Computed values

rev-vdW-DF2 predicts that CH₃C* → CH₂C* + H* on Mo(110) (remark: not checked against measurements) has a ΔE of reaction with adsorbates at infinite separation of -0.14 eV.